PdNi2S4 in Fd-3m | DFT-r2SCAN | Ni magnetic moment: 0.18 μ_B | Pd magnetic moment: -0.06 μ_B
SnMn3 in Fm-3m | DFT-r2SCAN | spin contribution to the total magnetic moment with SOC: 3.38 μB per formula unit
AcGeMoO6 in P312 | r2SCAN+U | number of 6d electrons per actinium atom in filled states: 0.9 | VBM-referenced center of mass of the occupied Ac 6d partial DOS: -4.12 eV | number of 5f electrons per actinium atom in filled states: 0.4 | VBM-referenced center of mass of the occupied Ac 5f partial DOS: -3.48 eV | number of 4s electrons per germanium atom in filled states: 0.6 | VBM-referenced center of mass of the occupied Ge 4s partial DOS: -8.25 eV
ZnNiCa2 in P21/m | DFT-r2SCAN | Ni–Zn nearest-neighbor distance: 2.40 Å | Ca–Ni nearest-neighbor distance: 2.98 Å | Ca–Zn nearest-neighbor distance: 3.00 Å
In2Te5 (diindium pentatelluride) in C2/m | r2SCAN+rVV10 | number of 5s electrons per indium atom in filled states: 1.1 | VBM-referenced center of mass of the occupied In 5s partial DOS: -5.87 eV | number of 5p electrons per indium atom in filled states: 1.7 | number of 5s electrons per tellurium atom in filled states: 1.8 | VBM-referenced center of mass of the occupied Te 5s partial DOS: -10.77 eV | number of 5p electrons per tellurium atom in filled states: 4.2
Pd9Al2Bi in P4/mmm | DFT-r2SCAN | number of 4d electrons per palladium atom in filled states: 9.3 | mean energy of the filled palladium 4d states measured from the Fermi level: -2.77 eV | number of 3p electrons per aluminum atom in filled states: 1.9 | mean energy of the filled aluminum 3p states measured from the Fermi level: -3.89 eV | number of 6s electrons per bismuth atom in filled states: 1.7 | mean energy of the filled bismuth 6s states measured from the Fermi level: -11.18 eV
BeRb4O3 in P-1 | DFT-r2SCAN | E_f: -1.6 eV/atom
HfSbH in P-6m2 | DFT-r2SCAN | electron band mass: 0.48 m_e
SnZn3La4 in R-3m | DFT-r2SCAN | E_f: -0.5 eV/atom
Ru2MnTa in P4/mmm | DFT-r2SCAN | maximum ρλ over the transport axes: 16.4 ×10⁻¹⁶ Ω m² | current spin polarization: 4 %
Zn2Ag5F12 in C2/m | DFT-r2SCAN | C46: 2.8 GPa
Sc6Ge2Te3S in C2/m | DFT-r2SCAN | Sc–Ge nearest-neighbor distance: 2.67 Å | Sc–S nearest-neighbor distance: 2.68 Å | Sc–Te nearest-neighbor distance: 2.95 Å
CaNaCs2F6 in Fm-3m | DFT-r2SCAN | bare intraband plasma frequency ħω_p: 0.94 eV | ħω of the lowest plasmon: 1.04 eV | width of the transparency window above the plasmon: 8.78 eV | percentage of solar radiation absorbed by an opaque slab: 90 % | daylight transmittance of a 10 nm film: 100 % | mean imaginary dielectric constant ε₂ due to interband transitions at wavelengths of 800 to 2500 nm: 0.51
V9Te8 in P1 | DFT-r2SCAN | total magnetic moment per atom: 0.0 μB per atom
SnCr2Ag2S6 in C2/m | DFT-r2SCAN | effective mass m_n* for electrons 15° away from the c axis: 2.6 m_e | electron effective mass along [010]: 2.6 m_e | CB effective mass m_e* at 15° from the a* direction: 4.7 m_e
LaMgAl11O19 (lanthanum magnesium hexaluminate) in P63mc | DFT-r2SCAN | slope of E_g versus pressure: 27.3 meV/GPa | computed slope of E_g versus the natural logarithm of volume: -5.56 eV | computed volume deformation potential of the minimum direct band gap: -5.94 eV | bulk modulus −V(∂P/∂V): 204 GPa
Ni12IrGe3 in P4/mmm | DFT-r2SCAN | modulus of the Ir atomic spin moment with SO coupling: 0.75 μ_B | spin contribution to the total magnetic moment with SOC: 4.16 μB per formula unit
NaDyPd6O8 in Pm-3 | DFT-r2SCAN | zz component of the Na electric-field-gradient tensor in its principal axis system: 0.00 ×10²¹ V/m² | zz component of the Dy electric-field-gradient tensor in its principal axis system: 0.00 ×10²¹ V/m² | zz component of the O electric-field-gradient tensor in its principal axis system: -12.0 ×10²¹ V/m² | O quadrupolar asymmetry parameter η_Q: 0.00 | O NQCC (absolute value): 7.41 MHz | frequency of the uppermost O NQR line: 2.22 MHz
Ga4RhCo2 in I4/mmm | DFT-r2SCAN | average Bader charge of Co: -0.28 e | average Bader charge of Rh: -0.87 e | average Bader charge of Ga: 0.36 e
SnIn2Zn in P4/mmm | DFT-r2SCAN | partial DOS of Zn 3d states at E_F per eV and Zn atom: 0.008 | partial DOS of In 5s states at E_F per eV and In atom: 0.14 | partial DOS of In 5p states at E_F per eV and In atom: 0.32 | partial DOS of Sn 5s states at E_F per eV and Sn atom: 0.10 | partial DOS of Sn 5p states at E_F per eV and Sn atom: 0.48
AuLaSb2 in P4/nmm | r2SCAN+rVV10 | average Bader charge of La: 1.52 e | average Bader charge of Au: -0.57 e | average Bader charge of Sb: -0.47 e
C5H3BrO2 in Pna21 | r2SCAN+rVV10 | average Bader volume per C atom: 9.4 Å3 | average Bader volume per H atom: 5.9 Å3 | average Bader volume per O atom: 15.7 Å3 | average Bader volume per Br atom: 33.5 Å3
VTe4O12 in P1 | DFT-r2SCAN | number of 3d electrons per vanadium atom in filled states: 3.0 | VBM-referenced center of mass of the occupied V 3d partial DOS: -3.44 eV | number of 5s electrons per tellurium atom in filled states: 1.1 | VBM-referenced center of mass of the occupied Te 5s partial DOS: -9.70 eV | number of 5p electrons per tellurium atom in filled states: 1.5 | VBM-referenced center of mass of the occupied Te 5p partial DOS: -6.30 eV
sodalite-type Al6Sr4O12S | DFT-r2SCAN | C11: 123 GPa | C12: 72.3 GPa | C44: 38.9 GPa